DFT results

reduced-density amorphous InGaZnO4 (ρ = 4.75 g cm⁻³), In atom (neighbours O at 2.09, 2.16, 2.19 and 2.27 Å; H at 1.79 Å; nearest metal Ga at 2.99 Å; 1.79 Å from the defect) at an O vacancy holding two H (charge 0; as two H on metals; the missing O was bonded to 2 In, 1 Ga and 1 Zn; nearest metals In at 2.0 Å, Ga at 2.3 Å, In at 2.5 Å, Zn at 2.5 Å and Zn at 3.4 Å); LAK ΔSCF on r2SCAN geometries (remark: not checked against measurements; a learned potential made the glass); indium 3d core-level binding energy minus its mean value in the film without defects: 0.29 eV